{"formula": "Al4La", "sg": "I4/mmm", "xc": "r²SCAN", "remark": "doubtful", "Drude plasma energy (in the basal plane) [eV]": 5.244, "Drude plasma energy (along c) [eV]": 6.621}
{"formula": "Ru2Pt", "sg": "No. 189", "case": "fixed Ru2Ni cell", "xc": "GGA-PBEsol", "remark": "doubtful", "Drude plasma energy (in the basal plane) [eV]": 6.148}
{"formula": "SrMg3Cd2", "sg": "No. 191", "xc": "GGA-PBEsol", "remark": "doubtful", "Drude plasma energy (in the basal plane) [eV]": 5.007, "resistivity times mean free path, ρλ (in the basal plane) [10⁻¹⁶ Ω m²]": 14.30}
{"formula": "Sc4La", "sg": "No. 87", "xc": "GGA-PBEsol", "remark": "doubtful", "Drude plasma energy (in the basal plane) [eV]": 2.716, "Drude plasma energy (along c) [eV]": 3.005, "resistivity times mean free path, ρλ (along c) [10⁻¹⁶ Ω m²]": 13.51}
{"formula": "BaPd", "sg": "No. 166", "xc": "GGA-PBEsol", "Drude plasma energy (in the basal plane) [eV]": 1.810, "resistivity times mean free path, ρλ (mean over directions) [10⁻¹⁶ Ω m²]": 54.93, "resistivity times mean free path, ρλ (in the basal plane) [10⁻¹⁶ Ω m²]": 58.93, "resistivity times mean free path, ρλ (along c) [10⁻¹⁶ Ω m²]": 48.36}
{"formula": "Sc2HfN2", "sg": "R-3m", "xc": "r²SCAN", "remark": "doubtful", "Drude plasma energy (in the basal plane) [eV]": 3.222, "resistivity times mean free path, ρλ (along c) [10⁻¹⁶ Ω m²]": 29.76}
{"formula": "D1a MoNi4", "xc": "GGA-PBEsol", "remark": "doubtful", "Drude plasma energy (in the basal plane) [eV]": 2.975}
{"formula": "TiTaNb2C2", "sg": "No. 156", "xc": "r²SCAN", "remark": "doubtful", "Drude plasma energy (in the basal plane) [eV]": 3.380}